Calculated properties

Experimentally, Y2WO6 (P2/c) has a formation enthalpy of -2929 kJ/mol. We ran r2SCAN+rVV10 on Y2WO6 in P212121 and found that its enthalpy of formation is -3.35 eV/atom. We ran r2SCAN meta-GGA on L21 Pd2TiAl and found that its enthalpy of formation is -0.77 eV/atom. When trigonal GaAlS3 in P-3m1, trigonal (spin-unpolarized) is calculated with r2SCAN+rVV10, the enthalpy of formation is -1.02 eV/atom. When orthorhombic Ta2Pd3Te5 in Pnma, orthorhombic is calculated with rev-vdW-DF2, the enthalpy of formation is -0.39 eV/atom. When Y3NiPd in P2/m is calculated with r2SCAN meta-GGA, the enthalpy of formation is -0.52 eV/atom. We ran r2SCAN meta-GGA on Ru2PtZn2Ga4 in I4/mmm and found that its enthalpy of formation is -0.35 eV/atom. We ran r2SCAN+rVV10 on Hf3TiGe7TcF32 in Cm and found that its enthalpy of formation is -2.93 eV/atom. When Al3AsP2 in Cmc21 is calculated with r2SCAN meta-GGA, the enthalpy of formation is -0.70 eV/atom. We ran r2SCAN+rVV10 on TlVO3 in Pbcm and found that its enthalpy of formation is -2.13 eV/atom. When tetragonal LaYPd2As2O2 in P4mm, tetragonal is calculated with r2SCAN meta-GGA, the enthalpy of formation is -2.03 eV/atom. When monoclinic La4O4(O2)3 in C2/m, monoclinic is calculated with r2SCAN meta-GGA, the enthalpy of formation is -2.61 eV/atom. We ran r2SCAN meta-GGA on Sr3SiC2O4 in Pnma and found that its enthalpy of formation is -2.23 eV/atom. When cubic Ru2GeSi in Fm-3m, cubic is calculated with r2SCAN meta-GGA, the enthalpy of formation is -0.41 eV/atom. When cubic SrIrAs in P213, cubic is calculated with r2SCAN meta-GGA, the enthalpy of formation is -0.90 eV/atom. We ran r2SCAN+rVV10 on monoclinic Rb4NaVWO4F8 in Cm, monoclinic and found that its enthalpy of formation is -2.95 eV/atom. We ran r2SCAN meta-GGA on RbLiNd2Mo4O16 in C2/c and found that its enthalpy of formation is -2.61 eV/atom. We ran r2SCAN meta-GGA on monoclinic La2NdCuAl2O9 in C2/c, monoclinic and found that its enthalpy of formation is -3.14 eV/atom. We ran DFT (PBEsol) on tetragonal Hf3Zr4Pd4 in P4/nmm, tetragonal and found that its enthalpy of formation is -0.53 eV/atom. We ran r2SCAN meta-GGA on cubic NaSr3GeSe3 in I-43m, cubic and found that its enthalpy of formation is -1.76 eV/atom. When triclinic Lu14AgBi16InO48 in P1, triclinic is calculated with r2SCANh, the enthalpy of formation is -2.33 eV/atom. When monoclinic Li47TcO23N in Pm, monoclinic is calculated with r2SCAN meta-GGA, the enthalpy of formation is -1.74 eV/atom. When rhombohedral K2Ni2C6O15 in R-3c, rhombohedral is calculated with r2SCAN+U, the enthalpy of formation is -1.54 eV/atom. We ran r2SCAN meta-GGA on monoclinic Ba8O(O2)7 in C2/m, monoclinic and found that its enthalpy of formation is -2.14 eV/atom. We ran r2SCANh on Mg24IrMo6ReN32 in Cm and found that its enthalpy of formation is -0.88 eV/atom.